Calculated properties

formula  symmetry  case  functional  calculated smallest direct gap [eV]  expt.
K2CdSnS4  I-4  -  HISS+SOC  3.373  -
PbBrI  P21/m  +1% equibiaxial strain in (100)  TASK  3.938  -
ordered Sn0.25Si0.75  Pmmn  -  HSE06  0.940  -
Be2SnSiP4  I-4  +2% biaxial strain in the (001) plane  HSE06  1.914  -
ordered AgNa0.5Li0.5ZnSe2  C222  constrained to the K2NaLiZn2Se4 lattice  HSE06  1.251  -
barium hexafluorostannate  Cmme  -  r²SCAN+D3(BJ)  5.650  -
sinoite (disilicon dinitride oxide)  -  -1.6% equibiaxial strain in (100)  DD-r²SCANH  8.325  -
LGSe  P-4m2  -  QSGW  3.413  LiGaSe2 (Pna21): band gap 3.34 eV (single crystal, 298 K)